First-principles data

We ran r2SCAN+rVV10 on Nb₂BiO₇ (No. 3) (remark: the magnetic order is undecided) and found that its site magnetic moment (max.) is 0.56 μ_B, its magnetisation μ0M is 0.00 T and its FM stabilisation energy against the most favourable competing order is 0.0 meV per magnetic atom.